Computed values

| formula | symmetry | functional | result |
|---|---|---|---|
| Mg6 Pd3 Sn1 | No. 123 | PBEsol | crystallographic density D_x 5.24 g/cm3; energy above the convex hull of competing phases 55 meV/atom; total density of states (TDOS) at E_F 0.39 per eV per atom |
| Ge1 K1 O5 Ta1 | No. 15 | r²SCAN | formation energy per atom -2.50 eV atom⁻¹ |